First-principles data

Q: What does r²SCAN give for Mn on Ga's site next to a vacancy of Ga in wurtzite GaN (P63mc) (net spin 2 μB at charge -1 and 3 μB at charge -2) (remark: the spin is unsure; may be a broken-symmetry spin state; such values missed their lab check)?
A: The PL FWHM (0 K, hole capture, initial charge -2) is 0.30 eV.

Q: What does B2GP-PLYP-D3(BJ)//ωB97X-D3(BJ) give for the gas-phase dissociative electron attachment e⁻ + ZrCl(NMe2)2 → Zr(NMe2)2 + Cl⁻ (remark: not checked against measurements; a ground state's spin is unsure)?
A: The reaction threshold energy from thermochemistry at 0 K is 2.04 eV.

Task: estimate the RPBE//r2SCAN+rVV10 result for a full inhibitor layer of benzoic acid (bound by PhCOOH → C7H5O2* + ½ H2) on bare Mo(110) (1.54 nm² cell, 2.0 molecules per nm²) (remark: r2SCAN+rVV10 missed its lab check on layers' densities and losses).
Answer: mean ΔE<sub>r</sub> per molecule -1.90 eV and reaction energy for reinstating the most weakly bound molecule in the layer -2.30 eV

Q: What does LAK on r2SCAN geometries give for a Ga atom (bonded to 4 O at 1.82 to 1.89 Å) (the highest in coupling of 3 such) in amorphous InGaZnO4 of low density (5.24 g/cm³) (defect-free, quenched sample 7) (remark: such values missed their lab check; a learned potential made the glass)?
A: The ⁷¹Ga quadrupolar coupling constant C_Q is 34.2 MHz.

Q: What does r2SCAN + Boltzmann transport give for Ni2Si (Pnma) (remark: this method missed its lab check)?
A: The electron mean free path λ along a at 295 K, from the ρλ product and the phonon-limited resistivity is 6.10 nm, the EMFP at 295 K, ∥ b (ρλ product / phonon-limited resistivity) is 6.86 nm, the λ<sub>c</sub> at 295 K, electron mean free path from (ρλ)_c/ρ<sub>ph</sub>,c is 6.22 nm, the a-axis electron mean free path at 295 K (current-weighted average) is 7.25 nm, the b-axis electron mean free path at 295 K (current-weighted average) is 8.10 nm and the current-weighted electron mean free path along the c axis at 295 K is 6.84 nm.

Q: What does HSE06-D3(BJ)//r2SCAN+rVV10 give for the reaction Si-H* + SnCl4 → Si-SnCl3* + HCl on Si(110) covered by a monolayer of hydrogen (one atom bound to each uppermost Si) (1.25 nm² cell) (remark: r2SCAN+rVV10 missed its lab check on barriers)?
A: The activation barrier relative to the adsorbed state is 1.84 eV and the transition-state energy relative to the separated reactants is 1.36 eV.

Task: estimate the HSE06 ΔSCF on r2SCAN geometries result for an In atom (with a share of the trapped electrons; neighbours O at 2.18, 2.21, 2.24 and 2.30 Å; nearest metal Zn at 2.70 Å; 3.6 Å from the defect) at interstitial H (charge -1; as a hydroxyl; nearest metals Zn at 2.3 Å, Zn at 2.4 Å, Zn at 2.5 Å, Zn at 2.7 Å and Zn at 2.9 Å) in amorphous In-Zn oxide (In:Zn = 1:3) (remark: not checked against measurements; a learned potential made the glass; it may ionize in a larger cell; metals trap two of the electrons, and in HSE06 such forms are almost never as stable as charge +1; includes a lasting rearrangement of the glass; without the cell's charged background, about 0.2 eV higher per unit of positive charge).
Answer: core-electron binding energy shift ΔCEBE of In 3d from the In mean in the defect-free film -0.68 eV

Task: estimate the TASK result for a stack of SiO2 on Si0.75Ge0.25(001) strained to Si (interface 1) (remark: one small model of the interface; the alloy is an ordered stand-in; the same calculation in HSE06 missed its lab check).
Answer: valence band edge of Si<sub>0.75</sub>Ge<sub>0.25</sub> relative to that of amorphous SiO<sub>2</sub> 3.57 eV and conduction band offset (CBO) of amorphous SiO<sub>2</sub> relative to Si<sub>0.75</sub>Ge<sub>0.25</sub>, positive if the amorphous SiO<sub>2</sub> CBM is higher 4.09 eV

Q: What does r2SCAN + spin-orbit coupling give for Al8 Mo3 (C2/m, No. 12) (remark: not checked against measurements; it has a gap in HSE06, so may be no metal)?
A: The resistivity–mean free path product ρλ, xx component along a, constant-λ approximation is 378 ×10⁻¹⁶ Ω m², the ρλ product (constant mean free path), yy, along b is 657 ×10⁻¹⁶ Ω m², the zz component of the ρλ product, constant mean free path approximation is 420 ×10⁻¹⁶ Ω m², the (ρλ)_xz, constant mean free path is -33.9 ×10⁻¹⁶ Ω m² and the ρλ averaged over directions at constant λ is 456 ×10⁻¹⁶ Ω m².

Q: What does rev-vdW-DF2 give for CH<sub>3</sub>C(C)CHC(a) → CH<sub>2</sub>C(C)CHC(a) + H(a) on the Ru(0001) facet?
A: The C-H bond length in the transition state (breaking bond) is 1.47 Å, the magnitude of the imaginary vibrational wavenumber at the saddle point, slab kept rigid is 713 cm⁻¹, the Bader charge on the adsorbate in the transition state (net) is -1.04 e and the ZPE correction to E<sub>a</sub>,fwd is -0.16 eV.

Q: What does PBE0-D3(BJ)//ωB97X-D3(BJ) give for the gas-phase dissociative electron attachment e⁻ + BeI → Be + I⁻ (remark: not checked against measurements)?
A: The reaction threshold energy from thermochemistry at 0 K is -0.38 eV.

Q: What does r2SCAN+rVV10 give for the 180° DW on (21-30) in wurtzite-type MgSe (an IDB* with a kink every 2½ cells, whose step moves those kinks)?
A: The l<sub>av</sub>(Mg), domain interior is 2.567 Å, the mean Mg bond length at the domain wall is 2.565 Å and the mean bond length of Mg at the moving wall's transition state is 2.560 Å.

Q: What does r2SCAN on HSE06 geometries give for Ge on Si's site next to interstitial O in alpha-quartz SiO2 (P3221) (charge +2, spin 1, about C1 symmetry, nucleus: Si with 4 O at 1.55 to 1.93 Å, 2.77 Å from the atom with the most spin)?
A: The N↑ − N↓ in the atom's Voronoi cell is 0.019 electrons.

Q: What does r2SCAN-D4//ωB97X-D3(BJ) give for the gas-phase dissociative electron attachment e⁻ + SiMeCl → SiCl⁻ + CH3 (remark: not checked against measurements)?
A: The reaction threshold energy from thermochemistry at 0 K is 1.52 eV.

Task: estimate the RPBE result for Au on a lattice site (AuNi) in fcc Ni (remark: this method missed its lab check).
Answer: isotropic elastic dipole (positive for lattice expansion) 8.8 eV

Q: What does r2SCAN+rVV10 give for pseudomorphic Mo on single-layer WSe<sub>2</sub> (2 monolayers)?
A: The work function is 3.55 eV, the closest film–substrate contact to Se, first film layer is 2.72 Å, the atoms-in-molecules (AIM) charge per atom of the first layer is 0.15 e, the magnitude of the topmost atomic layer's Hirshfeld magnetic moment per atom (spin only) is 0.00 Bohr magnetons and the surface-layer d-band centre with respect to the Fermi level is -0.01 eV.

Task: estimate the RPBE//rev-vdW-DF2 result for the dissociation of adsorbed SiI<sub>3</sub>CH<sub>3</sub> to adsorbed CH<sub>3</sub> and SiI<sub>3</sub> on Si-terminated TiSi(210) (lattice constants b < c < a) (remark: not checked against measurements; an adsorbate has partly split).
Answer: energy of reaction with all species adsorbed separately 0.25 eV

Task: estimate the r2SCAN+rVV10 result for graphene-supported Rh_2 cluster (lowest flat-lying form).
Answer: smallest Rh-Rh separation within the cluster 2.48 Å, shortest bond length to surface C 2.04 Å, net atomic charge summed over the cluster, Bader method 0.40 e, net spin magnetisation of the cluster by Hirshfeld partitioning 1.8 Bohr magnetons and cluster–support adhesion energy, E<sub>adh</sub> (gas-phase cluster fixed in the adsorbed geometry as reference, positive for binding) 2.01 eV

Task: estimate the RPBE on rescaled rev-vdW-DF2 geometries result for a single magnesium solute atom on a substitutional site 4.6 Å below the (110) surface of niobium (remark: the same calculation in rev-vdW-DF2 missed its lab check on pure metals).
Answer: E<sub>sub</sub> (Mg replacing Nb, solid Mg and Nb as references) 0.78 eV

Q: What does r2SCAN-D4//ωB97X-D3(BJ) give for ion-pair production in the gas phase (e + SiCl<sub>4</sub> → SiCl<sub>3</sub>⁺ + Cl⁻ + e) (remark: not checked against measurements)?
A: The reaction threshold energy from thermochemistry at 0 K is 8.94 eV.

Task: estimate the HSE06 + Boltzmann transport with a constant mean free path result for Ag1 Sc1 Sn1 (P-62m, No. 189) (r2SCAN structure) (remark: the same calculation in r2SCAN missed its lab check; so anisotropic that a polycrystal's value can lie far from the mean).
Answer: ordinary R<sub>H</sub> at 295 K (H ∥ a, low-field limit, negative if electron-like) -27.1 ×10⁻¹⁰ m³/C, initial slope dρ_H/dB of the ordinary Hall resistivity at 295 K for B ∥ c (negative if electron-like) 51.1 ×10⁻¹⁰ m³/C and orientationally averaged weak-field ordinary Hall coefficient at 295 K -1.06 ×10⁻¹⁰ m³/C

Task: estimate the ωB97M-V//ωB97X-D3(BJ) result for the gas-phase dissociative ionization e⁻ + Sn(vinyl)3 → Sn(vinyl)2⁺ + C2H3 + 2 e⁻ (remark: not checked against measurements).
Answer: reaction threshold energy from thermochemistry at 0 K 9.58 eV

Q: What does DD-RSH-CAM give for a Gd-for-Ga substitution (GdGa) in ZB GaAs (remark: this charge state isn't settled)?
A: The minimum Gd–As interatomic distance in charge state +2 is 2.79 Å, the distance of the Gd atom from the lattice site, charge +2 is 1.09 Å, the minimum Gd–As interatomic distance in charge state 0 is 2.67 Å and the distance of the Gd atom from the lattice site, charge 0 is 1.18 Å.

Task: estimate the rev-vdW-DF2 result for C adatom on free-standing phosphorene (remark: the same atoms are lower as another defect; such values missed their lab check).
Answer: (0/+1) CTL above the VBM -0.23 eV, (0/+1) CTL below the CBM 1.01 eV, (+1/0) transition level referenced to vacuum -5.38 eV, (−1/0) CTL above the VBM 0.61 eV, (−1/0) CTL below the CBM 0.17 eV and (0/-1) transition level referenced to vacuum -4.54 eV